{"formula": "monoclinic hafnium oxide", "case": "interstitial Si atom (Siᵢ)", "xc": "r2SCAN", "distance between Si and its nearest neighbor O in the -2 charge state [angstrom]": 1.85}